Simulation summary

| formula | space group | case | functional | remark | result |
|---|---|---|---|---|---|
| BaPd2SnSb | P21/m | (010) surface, 4.7 Å film | r2SCAN | - | calculated bandgap energy 0.0 eV |
| SbSeCl | P63mc | sheet, 1 layer | r²SCAN+D3(BJ) | doubtful | CBM depth below vacuum 5.2 eV |
| Ba2SrCa | P4/mmm | Y substituting for Sr, 1 in 8 | r2SCAN | - | substitution energy 0.7 eV |
| Ga1 Te1 Y2 | No. 166 | - | r2SCAN | - | unit-cell parameter a 4.116 angstrom; c-axis length 22.59 angstrom |